First-principles data

We ran DFT-PBEsol on tetragonal yttrium osmium platinum silicide (Y2OsPt3Si4) in P-4m2 (remark: without LO-TO splitting) and found that its highest phonon wavenumber at q = 0 (without LO–TO splitting) is 453 cm⁻¹.

We ran DFT-HSE06 on hexagonal yttrium carbide (YC) in P-6m2 and found that its cell volume per atom is 16.6 Å3/atom.

We ran PBEsol+DMFT on W2CoNiAl4 in P4mm and found that its computed band-gap energy is 0.00 eV.

When W2Mo2S2Te5Se in Cm (+3% biaxial strain in the (001) plane) is calculated with CHGNet 0.3.0+D3(BJ) (machine-learned potential), the total energy per atom referenced to zero strain is 12.84 meV atom⁻¹ and the average in-plane normal stress (+ tensile, − compressive) is 2.577 GPa.

We ran DFT-r2SCAN on NbVRu4Zn2 in P4/mmm (+1% uniaxial strain along [110], other dimensions held) and found that its N(E) within ~0.2 eV of E_F is 0.582 states/eV per atom, its total energy per atom referenced to zero strain is 1.766 meV atom⁻¹ and its uniaxial stress σ (positive in tension) is 3.950 GPa.

We ran PBEsol+SOC on trigonal cobalt nickel chloride (CoNiCl6) in P-31m and found that its N(E) within ~0.2 eV of E_F is 0.495 states/eV per atom, its highest spin magnetic moment among all atomic sites is 0.756 Bohr magnetons and its highest atom-resolved orbital moment m_L in absolute value is 0.063 Bohr magnetons.

We ran PBEsol+D3 on trigonal Mg6SSeTe4 in P3m1 (shear strain of +1.12% between the [0001] and [11-20] directions) and found that its reciprocal of the direction-averaged inverse hole effective mass is 0.548 m0.

We ran DFT-PBEsol on Rb2LiAsF6 in Fm-3m (-3.6% uniaxial strain along [001], other dimensions held) (remark: doubtful) and found that its reciprocal of the direction-averaged inverse hole effective mass is 2.247 m0.

When orthorhombic CS2 in Cmce (at 1.5 GPa) is calculated with DFT (LDA), the ΔH relative to P42/mnm is -24.73 meV atom⁻¹.

We ran PET-OMat-S (machine-learned potential) on Co6PtGe4 in P3m1 and found that its elastic modulus C44 is 40.02 GPa, its isotropic Poisson ratio (VRH) is 0.376, its v_L (polycrystal) is 4.708 km/s, its transverse acoustic velocity v_T in polycrystalline form is 2.100 km/s and its Θ_D (elastic) is 297.8 K.

We ran DD-RSH-CAM on C3H5N5 in P21/c (at 4 GPa) and found that its computed minimum vertical band gap is 6.551 eV.

We ran DFT-r2SCAN on InSb in Cmcm (+1.5% shear strain between [010] and [100]) (remark: doubtful) and found that its total energy per atom referenced to zero strain is 0.409 meV atom⁻¹.